r2SCAN+rVV10 run on W_6/m-WO3(001) (clean surface), energetically preferred flat adsorption geometry (remark: the flat form isn't level) finished: minimum W–W distance within the cluster = 2.35 angstrom, minimum distance to surface O atoms = 1.95 angstrom, Q_Bader of the cluster = 4.33 e, Hirshfeld net spin population N↑ − N↓ of the cluster = 1.1 Bohr magnetons, E_adh (vs. isolated cluster at its as-adsorbed geometry, positive if bound) = 14.53 eV